Measurements on CdS (P63mc) find a band gap of 2.4 eV (bulk). cadmium sulfide (CdS) (space group P42/mnm) was studied in DFT-HSE06, where its computed bandgap equals 2.32 eV.